First-principles data

Q: What does HSE give for NaBeAlP2 (P2/m)?
A: The magnetic moment per atom is 0.0 μ_B/atom.